DFT results

Q: What does SevenNet-0 (machine-learned potential) give for HfCoIrSi2 (110) (space group Cmme) (7.1 Å film)?
A: The surface energy is 1.65 J/m2.

Q: What does LDA give for GeSi2N4 (space group P21/m) (remark: doubtful: it includes the strain energy of another functional's geometry)?
A: The formation energy is -1.03 eV/atom.